Computed values

| formula | space group | functional | volume [Å³ per atom] |
|---|---|---|---|
| C20H10Cl2N2 | No. 15 | r2SCAN+rVV10 | 11 |